{"compound": "TS for the abstraction NbF5 + GeH3 → NbF4 + GeH3F in the gas phase", "system": "on the doublet potential energy surface", "method": "ωB97X-D3(BJ)", "imaginary frequency magnitude [cm^-1]": 155, "d(Nb–Ge) of the additional bond between the reactants [Å]": 2.81, "Mayer bond order of the extra niobium–germanium bond connecting the two reactant fragments": 0.54, "Hirshfeld fragment charge (first reactant) [e]": -0.21, "spin density summed over the first reactant's atoms": 0.56}
{"compound": "the transition state of the gas-phase oxidative addition Pt(CH3)2(cod) + HBr → PtH(CH3)2(cod)Br", "system": "singlet path; cod: 1,5-cyclooctadiene", "method": "ωB97X-D3(BJ)", "imaginary frequency magnitude [cm^-1]": 417, "Hirshfeld fragment charge (first reactant) [e]": 0.20}
{"compound": "transition state for WCl5 + cyclo[OSiH2OSiH2OSiH2OSiH2] → W(OSiH2OSiH2OSiH2OSiH2Cl)Cl4 in the gas phase", "system": "doublet path; second reactant: a molecular model of a siloxane ring of four Si; surface modeled: silica", "method": "ωB97X-V", "imaginary frequency magnitude [cm^-1]": 171, "Hirshfeld fragment charge (first reactant) [e]": 0.03, "spin density summed over the first reactant's atoms": 0.99}
{"compound": "transition state of the gas-phase ligand exchange Ir(hfac)(CO)2 + SiH2Cl2 → IrCl(CO)2 + SiH2ClOC(CF3)(CHC(CF3)(O))", "system": "singlet path; hfac: hexafluoroacetylacetonate", "method": "ωB97X-D3(BJ)", "imaginary frequency magnitude [cm^-1]": 60, "Hirshfeld fragment charge (first reactant) [e]": 0.09}